At the LAK on r²SCAN geometries level, a Ga atom (bonded to 5 O at 1.84 to 2.11 Å) in amorphous 1:4:1 indium-gallium-zinc oxide (defect-free quenched configuration #6) (remark: such values missed their lab check; a learned potential made the glass) shows a ⁷¹Ga QCC (C_Q) of 20.2 MHz.
At the harmonic transition-state theory on RPBE//rev-vdW-DF2 level, the reaction Zr(MeCp)2* + H* → Zr(MeCp)* + MeCpH* on Al-terminated D023-ZrAl3(110) (MeCpH: 1-methylcyclopentadiene) (remark: the saddle is only one stage's, and another may be higher; DFT didn't follow the whole path; an earlier saddle may be higher) shows a log10 of the forward rate coefficient in s⁻¹ per surface site at 200 °C, for unit coverages of the reactants of 4.2, a log10 of the forward rate coefficient in s⁻¹ per surface site at 300 °C, for unit coverages of the reactants of 5.7, a log10 of the forward rate coefficient in s⁻¹ per surface site at 400 °C, for unit coverages of the reactants of 6.7 and a lg(k_rev/s⁻¹) at 300 °C, site-normalised, unit coverages of 3.1.
According to PBE0-D3(BJ)//ωB97X-D3(BJ), the gas-phase protolysis ScBr3 + CH3CH(CH3)OH → Sc(CH3CH(CH3)O)Br2 + HBr (remark: the same calculation in ωB97M-V missed its lab check on transition metals' reaction enthalpies) has an enthalpy change from reactants to products at 298 K of 8.5 kJ/mol.
At the ωB97X-D3(BJ) level, gaseous Y(NEtMe)2(OH) (name: bis(ethylmethylamido)(hydroxo)yttrium) shows an Y partial atomic charge (Hirshfeld) of 0.82 e, a Hirshfeld charge on each ethylmethylamido ligand of -0.24 e and a Hirshfeld charge on the hydroxyl group of -0.33 e.